Q: What does optPBE-vdW give for a substitutional Ni impurity at the Zn site (3-fold site) in monoclinic Zn5PdSr2 (P2_1/m) (1 in 20) (remark: doubtful: it includes the strain energy of another functional's geometry)?
A: The substitutional energy is 0.55 eV.

Q: What does r2SCAN give for Sr substituting for Ba in BaCaZnSe3 (Cmcm) (1 in 6)?
A: The cell parameter a is 4.227 angstrom, the cell length b is 14.08 angstrom, the lattice constant c is 11.05 angstrom, the average bond length at the dopant site (6 nearest neighbors) is 3.260 angstrom and the volume change per atom is -0.786 %.

Q: What does PBEsol give for a substitutional Al impurity at the Sn site (site 1 of 4) in monoclinic Sn4GeS4Se (Cm) (1 in 12)?
A: The cell parameter a is 6.935 angstrom, the cell length b is 3.926 angstrom, the lattice constant c is 16.88 angstrom, the average bond length at the dopant site (6 nearest neighbors) is 2.568 angstrom and the volume change per atom is -2.209 %.

Task: estimate the PBEsol result for cubic Cu4PtTi (F-43m).
Answer: DOS within ~0.4 eV of EF 0.500 states/eV per atom

Task: estimate the PBEsol result for Pt8Cu3Ag (P-4m2) (remark: doubtful: the cell and its end members may not have kept one structure).
Answer: mixing energy relative to Pt2Ag and Pt2Cu in the Fd-3m structure -0.081 meV/atom

Task: estimate the r2SCAN result for La3Ni2N3SbP (Cmcm).
Answer: ΔHf -1.13 eV/atom

Task: estimate the HSE06 result for the (100) orthorhombic Sr3AsSb surface (Pmmn) (4.7 Å film).
Answer: VBM depth below vacuum 2.95 eV

Task: estimate the PET-OMat-S (machine-learned potential) result for tetragonal GaAgSr2 (P4/mmm).
Answer: frequency of the lowest Γ-point optical mode (negative values denote imaginary frequencies) 74.40 cm⁻¹

Task: estimate the HSE06 result for a neutral N interstitial in cubic RuMoNb2 (Fm-3m) (32-atom cell).
Answer: DOS within ~0.4 eV of EF 0.281 states/eV per atom

Task: estimate the r2SCAN+rVV10 result for a neutral N monovacancy in trigonal Li14P2N6O3 (P-3) (25-atom cell).
Answer: net μ_spin per cell 1 μ_B and largest on-site spin moment 0.066 μ_B

Task: estimate the r2SCAN result for a neutral Al vacancy (12-fold site) in NbCoAl5 (P4/mmm) (28-atom cell).
Answer: DOS within ~0.4 eV of EF 0.377 states/eV per atom

Task: estimate the r2SCAN0 result for a neutral Cd vacancy (next to 4 S) in Pb3Cd3S4Se2 (Cm) (36-atom cell) (remark: doubtful).
Answer: computed max. energy gap near EF 1.806 eV

Task: estimate the PBEsol result for Ni4Bi2Sb2AsP3 (P1).
Answer: DOS within ~0.4 eV of EF 0.431 states/eV per atom and mixing energy relative to Ni2BiSbAs2 and Ni2BiSbP2 in the P21 structure 7.679 meV/atom

Task: estimate the HSE06 result for a neutral In monovacancy (4-fold site) in tetragonal In2PdPtBa (P4/nmm) (30-atom cell, from the pure elements) (remark: doubtful: it includes the strain energy of another functional's geometry).
Answer: formation enthalpy 1.90 eV

Task: estimate the r2SCAN result for the (001) tetragonal Pb3SeTe2 surface (P4/nmm) (18.8 Å film).
Answer: E_vac − E_CBM 3.66 eV

Q: What does vdW-DF-cx give for a substitutional Ba impurity at the Lu site in monoclinic Lu2Si2O7 (C2/m) (1 in 6) (remark: doubtful: the moment doesn't fit the electron count, so bands are partly filled on this k-mesh)?
A: The net μ_spin per cell is 0.851 μ_B and the largest on-site spin moment is 0.131 μ_B.